Q: What does r²SCAN give for Ti₄Os₅Ge(112̄0) surface (No. 166)?
A: The workfunction is 4.70 eV.

Task: estimate the r²SCAN result for Ta₂NiRh₂Ir₃(111) surface (No. 115) (treated as non-magnetic).
Answer: workfunction 4.63 eV

Task: estimate the r²SCAN result for FeAl₂Si(101̄1) surface (No. 194) (treated as non-magnetic).
Answer: workfunction 4.04 eV

Q: What does r²SCAN give for PdIrO₄(101̄) surface (No. 10)?
A: The workfunction is 6.89 eV.

Task: estimate the r²SCAN result for Sr₂Ni₃(0001) surface (No. 166).
Answer: workfunction 2.96 eV

Q: What does r²SCAN give for TcP(101) surface (No. 62)?
A: The workfunction is 5.03 eV.

Q: What does r²SCAN give for Y₂Ni₂Sn(011) surface (No. 71) (treated as non-magnetic)?
A: The workfunction is 2.96 eV.

Q: What does r²SCAN give for Zr₂Fe₃Ni(110) surface (No. 51)?
A: The workfunction is 3.66 eV.

Task: estimate the r²SCAN result for the (221) surface of Zr3In (Pm-3n).
Answer: workfunction 3.71 eV

Q: What does r²SCAN+rVV10 give for the (11-20) surface of Hf3Te4 (P63/m)?
A: The workfunction is 4.04 eV.

Task: estimate the r²SCAN result for LaY₂S₄(023) surface (No. 63).
Answer: workfunction 3.51 eV

Q: What does r²SCAN give for Sr₂Sc₅O₉(102̄) surface (No. 12)?
A: The workfunction is 2.65 eV.

Q: What does r²SCAN give for ZrPd₆Zn(100) surface (No. 123)?
A: The workfunction is 4.67 eV.

Q: What does r²SCAN give for In₂Zr₆P₃S₆(0001) surface (No. 155)?
A: The workfunction is 3.70 eV.

Q: What does r²SCAN give for the (201) surface of CaTbFeCoSi4 (P21/m)?
A: The workfunction is 3.70 eV.

Task: estimate the r²SCAN+rVV10 result for LiIr(0001) surface (No. 187).
Answer: workfunction 2.49 eV

Q: What does r²SCAN give for the (001) surface of YCoGe2 (Cmcm) (no spin)?
A: The workfunction is 4.19 eV.

Q: What does r²SCAN give for the (230) surface of Ta3Be2Si (Pnma)?
A: The workfunction is 4.77 eV.

Q: What does r²SCAN give for Rb₂Ir₂PtGe₃(010) surface (No. 63)?
A: The workfunction is 1.50 eV.

Q: What does r²SCAN give for the (102) surface of Ag2CuSbS4 (I-42m)?
A: The workfunction is 5.65 eV.

Task: estimate the r²SCAN result for the (113) surface of HfPt5Be (P4/mmm).
Answer: workfunction 5.10 eV

Task: estimate the r²SCAN result for the (11-21) surface of LaNi2Al3 (P6/mmm) (no spin).
Answer: workfunction 3.69 eV

Q: What does r²SCAN+rVV10 give for Hf₄AlPb₂N₂(0001) surface (No. 194)?
A: The workfunction is 4.52 eV.

Task: estimate the r²SCAN result for the (010) surface of Ti7O13 (C2/m).
Answer: workfunction 3.84 eV